First-principles data

Q: What does r2SCAN+U+rVV10 give for gamma-iron oxyhydroxide (space group Cmc2₁)?
A: The energy gain of the lowest magnetic state found (collinear or noncollinear) over the trial's own order is 0.0 meV per magnetic atom, the energy gain of noncollinear order at fixed geometry is 0.0 meV per magnetic atom, the energy gain of noncollinear order over the lowest collinear state is 0.0 meV per magnetic atom, the noncoplanar energy gain ΔE vs. the lowest collinear or coplanar spin arrangement is 0.0 meV per magnetic atom, the stabilisation of the most favourable collinear or non-collinear magnetic structure with respect to FM is 106 meV per magnetic atom and the magnetisation with non-collinear order allowed is 0.00 T.

Task: estimate the r²SCAN result for KBa₂Nb₂MoO₉ (space group P-3m1).
Answer: energy gain of the lowest magnetic state found (collinear or noncollinear) over the trial's own order 22.9 meV per magnetic atom, energy gain of noncollinear order at fixed geometry 13.8 meV per magnetic atom, spin-spin angle θij of the nearest noncollinear pair 120 deg, energy gain of noncollinear order over the lowest collinear state 13.8 meV per magnetic atom, noncoplanar energy gain ΔE vs. the lowest collinear or coplanar spin arrangement 0.0 meV per magnetic atom and stabilisation of the most favourable collinear or non-collinear magnetic structure with respect to FM 205 meV per magnetic atom

Q: What does r2SCAN+U give for Li₂Mn₃GeO₆ (space group P31m)?
A: The energy gain of the lowest magnetic state found (collinear or noncollinear) over the trial's own order is 13.6 meV per magnetic atom, the energy gain of noncollinear order at fixed geometry is 15.3 meV per magnetic atom, the spin-spin angle θij of the nearest noncollinear pair is 120 deg, the energy gain of noncollinear order over the lowest collinear state is 13.0 meV per magnetic atom, the noncoplanar energy gain ΔE vs. the lowest collinear or coplanar spin arrangement is 0.0 meV per magnetic atom and the stabilisation of the most favourable collinear or non-collinear magnetic structure with respect to FM is 132 meV per magnetic atom.

Task: estimate the r2SCAN+U result for manganese(II) oxide (space group P6₃/mmc).
Answer: energy gain of the lowest magnetic state found (collinear or noncollinear) over the trial's own order 0.0 meV per magnetic atom, energy gain of noncollinear order at fixed geometry 0.0 meV per magnetic atom, energy gain of noncollinear order over the lowest collinear state 0.0 meV per magnetic atom, noncoplanar energy gain ΔE vs. the lowest collinear or coplanar spin arrangement 0.0 meV per magnetic atom, stabilisation of the most favourable collinear or non-collinear magnetic structure with respect to FM 89 meV per magnetic atom and magnetisation with non-collinear order allowed 0.00 T

Q: What does r2SCAN+U give for copper iron rhodium oxide (Cu₅FeRh₆O₁₃) (space group P-6m2)?
A: The energy gain of the lowest magnetic state found (collinear or noncollinear) over the trial's own order is 21.2 meV per magnetic atom, the energy gain of noncollinear order at fixed geometry is 25.8 meV per magnetic atom, the spin-spin angle θij of the nearest noncollinear pair is 120 deg, the energy gain of noncollinear order over the lowest collinear state is 21.2 meV per magnetic atom, the noncoplanar energy gain ΔE vs. the lowest collinear or coplanar spin arrangement is 0.0 meV per magnetic atom and the magnetisation with non-collinear order allowed is 0.00 T.

Q: What does r²SCAN give for Ag₁₁Mg₁₁Fe₃AlO₃F₃₉ (space group P1)?
A: The energy gain of the lowest magnetic state found (collinear or noncollinear) over the trial's own order is 0.0 meV per magnetic atom, the energy gain of noncollinear order at fixed geometry is 0.0 meV per magnetic atom, the energy gain of noncollinear order over the lowest collinear state is 0.0 meV per magnetic atom, the stabilisation of the most favourable collinear or non-collinear magnetic structure with respect to FM is 160 meV per magnetic atom, the magnetisation with non-collinear order allowed is 0.07 T and the net magnetization per magnetic atom after relaxation of the spin directions is 1.67 μB.

Q: What does r²SCAN give for manganese titanium nitride (MnTiN₂) (space group P6₃mc)?
A: The energy gain of the lowest magnetic state found (collinear or noncollinear) over the trial's own order is 41.2 meV per magnetic atom, the energy gain of noncollinear order at fixed geometry is 61.6 meV per magnetic atom, the spin-spin angle θij of the nearest noncollinear pair is 120 deg, the energy gain of noncollinear order over the lowest collinear state is 41.2 meV per magnetic atom, the noncoplanar energy gain ΔE vs. the lowest collinear or coplanar spin arrangement is 0.0 meV per magnetic atom and the stabilisation of the most favourable collinear or non-collinear magnetic structure with respect to FM is 519 meV per magnetic atom.

Task: estimate the r²SCAN result for barium magnesium iridium oxide (Ba₂MgIrO₆) (space group Fm-3m).
Answer: energy gain of the lowest magnetic state found (collinear or noncollinear) over the trial's own order 0.0 meV per magnetic atom, energy gain of noncollinear order at fixed geometry 0.0 meV per magnetic atom, energy gain of noncollinear order over the lowest collinear state 0.0 meV per magnetic atom, noncoplanar energy gain ΔE vs. the lowest collinear or coplanar spin arrangement 0.0 meV per magnetic atom, stabilisation of the most favourable collinear or non-collinear magnetic structure with respect to FM 66 meV per magnetic atom and magnetisation with non-collinear order allowed 0.00 T

Q: What does r2SCAN+U give for iron molybdenum oxide (FeMoO₃) (space group P-31c)?
A: The energy gain of the lowest magnetic state found (collinear or noncollinear) over the trial's own order is 0.0 meV per magnetic atom, the energy gain of noncollinear order at fixed geometry is 0.0 meV per magnetic atom, the energy gain of noncollinear order over the lowest collinear state is 0.0 meV per magnetic atom, the noncoplanar energy gain ΔE vs. the lowest collinear or coplanar spin arrangement is 0.0 meV per magnetic atom, the stabilisation of the most favourable collinear or non-collinear magnetic structure with respect to FM is 350 meV per magnetic atom and the magnetisation with non-collinear order allowed is 0.00 T.